{"compound": "a-In–Ga–Zn–O with cation ratio In:Ga:Zn = 1:3:2", "system": "Zn atom (bonded to 4 O at 1.89 to 2.07 Å), defect-free quenched configuration #2", "method": "r2SCAN", "remark": "such values missed their lab check; a learned potential made the glass", "⁶⁷Zn quadrupolar coupling constant C_Q [MHz]": 21.8, "quadrupolar asymmetry parameter η_Q": 0.64}
{"compound": "Ru", "space_group": "P63/mmc", "system": "(01-19) surface, unreconstructed, vicinal to (0001)", "method": "r2SCAN+rVV10 on rescaled PBEsol geometries", "remark": "not checked against measurements", "surface energy [J/m2]": 3.5}